formula	space group	theory	density [g/cm³]	average nearest-neighbor distance [Å]	cell length a [Å]	cell length c [Å]	mean distance d_avg of the 12 nearest atoms from the Ti site [Å]
TiMo2Ru3	P-6m2	DFT-r2SCAN	10.26	2.692	2.796	12.98	2.738